ZnAu<sub>2</sub>F<sub>8</sub> [P2<sub>1</sub>/c, monoclinic] was studied in r2SCAN+rVV10, where its elastic shear modulus equals 18 GPa and its elastic modulus equals 46 GPa.
SbXe<sub>8</sub>I<sub>7</sub>F<sub>56</sub> [I4, tetragonal] was studied in r2SCAN+rVV10, where its volume per atom equals 16.6 Å³ per atom.
Within RPBE, a (001)-oriented surface of YNiBC [P4/nmm, tetragonal] is found to have a RPBE adsorption energy of O of -0.361 eV.
Within r²SCAN, a (0001)-oriented surface of Ba<sub>3</sub>FeNb<sub>2</sub>O<sub>9</sub> [P-3m1, trigonal] is found to have a vacuum work function of 2.30 eV.
Within r2SCAN+rVV10, CuAlTeSe [Cc, monoclinic] is found to have an electron density-of-states effective mass of 0.15 mₑ, a hole density-of-states effective mass of 0.68 mₑ, a minimum energy separation to the next conduction band for states near the CBM of 0.21 eV, a lightest principal electron mass of 0.15 mₑ, a largest principal value of the conduction-band effective mass tensor of 0.16 mₑ and an energy of the lowest opposite-spin conduction state above the conduction band minimum of 0.00 eV.
Within r2SCAN+rVV10, Sc5As3 [Pnma] is found to have an elongation of the equilibrium crystal habit of 1.02, an equilibrium crystal shape (ECS) flatness of 1.06, a fraction of the Wulff shape covered by the predominant {hkl} family of 24 %, a mean specific surface energy of the Wulff polyhedron of 1.422 J/m2, an E<sub>f</sub> of a 5 nm nanoparticle of -1.051 eV per atom and a Wulff shape sphericity Ψ of 0.96.
Within r²SCAN, Sr<sub>16</sub>Nb<sub>7</sub>VO<sub>24</sub>N<sub>8</sub> [Amm2, orthorhombic] is found to have a volume per atom of 14.7 Å³ per atom.
Within r2SCAN, for its lowest face, Ti<sub>3</sub>BiTe [P2<sub>1</sub>/m, monoclinic] is found to have an E<sub>surf</sub> of 0.41 J/m2 and a workfunction ϕ of 3.74 eV.
Hg<sub>3</sub>In<sub>2</sub>Se<sub>6</sub> [R3, rhombohedral] was studied in r2SCAN+rVV10, where its mass per unit volume equals 6.82 g/cm3, its energy above the convex hull of competing phases equals 22 meV/atom and its cohesive energy equals 2.58 eV per atom.
The S<sub>i</sub> defect in ZrSnO<sub>3</sub> [R-3, rhombohedral] was studied in the study of a defect (r2SCAN+rVV10, against HSE06's band edges), where its energy of formation of the defect with the Fermi energy at the gap centre, in the growth limit that favours it equals 1.27 eV and its ΔE<sub>f</sub> of the interstitial (E<sub>F</sub> at mid-gap, μ of the pure element) equals 0.22 eV.
Within r2SCAN+rVV10, ordered MgSe<sub>0.2</sub>S<sub>0.8</sub> [R-3m, rhombohedral] is found to have a volume per atom of 18.0 Å³ per atom.
Cs<sub>2</sub>SnGe<sub>3</sub>O<sub>9</sub> [P6<sub>3</sub>/m, hexagonal] was studied in r²SCAN (remark: no self-trapped carrier was found), where its stabilization energy due to electron self-trapping equals 0.00 eV and its small electron polaron binding energy on a metal or metalloid site equals 0.00 eV.
half-Heusler ScPtSb [F-43m, cubic] was studied in r2SCAN+rVV10, where its electron effective mass equals 1.06 mₑ.
Within r²SCAN, Zr2Ni3 [Cmcm] is found to have a volume per atom of 15.0 Å³ per atom.
The (20-21) surface of Zr2N2S [P-3m1] was studied in r²SCAN, where its surface energy σ equals 1.27 J/m2.
Within r²SCAN, a (411)-oriented surface of Fe<sub>7</sub>Os [Im-3m, cubic] is found to have a surface energy σ of 2.72 J/m2.
Within r2SCAN+rVV10, Rb<sub>2</sub>SiSeS<sub>2</sub> [C2/m, monoclinic] is found to have an elongation of the equilibrium crystal habit of 1.27, an equilibrium crystal shape (ECS) flatness of 1.142, a fraction of the Wulff shape covered by the predominant {hkl} family of 36 %, a mean specific surface energy of the Wulff polyhedron of 0.27 J/m2, an E<sub>f</sub> of a 5 nm nanoparticle of -1.195 eV per atom and a Wulff shape sphericity Ψ of 0.90.
Within r²SCAN, AgZn<sub>2</sub>AlO<sub>4</sub> [Pmn2<sub>1</sub>, orthorhombic] is found to have a ΔH<sub>f</sub> of -1.84 eV per atom.
Within r2SCAN+rVV10, a (110)-oriented surface of Cu₂HgSnSeS₃ [Cm] (remark: from the mean of two faces 0.3 eV apart; a learned potential puts a cut that couldn't be used 0.11 J/m² lower) is found to have an electron affinity (semilocal DFT) of 4.87 eV and a depth of the valence band maximum below the vacuum level in semilocal DFT of 4.94 eV.
Within r2SCAN+rVV10, BaBi<sub>2</sub>S<sub>4</sub> [P-6, hexagonal] is found to have a net magnetic moment μ of 0.00 μB per atom.
Sr<sub>3</sub>Ni<sub>4</sub>As<sub>4</sub> [Immm, orthorhombic] was studied in r2SCAN+rVV10, where its maximum on-site magnetic moment equals 0.49 Bohr magnetons, its saturation magnetisation μ_0M_s equals 0.00 T, its absolute spin polarisation at the Fermi level equals 0.00 % and its lowest energy among non-FM spin configurations, referenced to FM equals -7 meV per magnetic atom.
Within RPBE, a (211)-oriented surface of La<sub>4</sub>Sb<sub>3</sub> [I-43d, cubic] (slab: large) is found to have a RPBE adsorption energy of H of -0.775 eV, a *CO adsorption energy ΔE from RPBE of -2.44 eV and an energy of adsorption of H minus that of CO using the Hammer–Hansen–Nørskov revised PBE (RPBE) functional of 1.67 eV.
Within r²SCAN, Cu9Ag [C2/m] is found to have a volume per atom of 12.1 Å³ per atom.
Cu<sub>2</sub>GeTe<sub>2</sub>Se [Cmc2<sub>1</sub>, orthorhombic] was studied in r2SCAN+rVV10, where its mass per unit volume equals 6.00 g/cm3, its energy above the convex hull of competing phases equals 48 meV/atom and its cohesive energy equals 3.46 eV per atom.